First-principles data

When the (110) surface plane of NiRhAl2 in No. 123 (non-spin-polarized) is calculated with r²SCAN+rVV10, the work function φ is 4.89 eV.

When the (203) surface of Sc2TaN3 in Pnma is calculated with r2SCAN meta-GGA, the work function φ is 2.12 eV.